Calculated properties

TlLa2NbO6 (space group C2/m)
functional: HSE06
volume per atom: 16.1 Å³/atom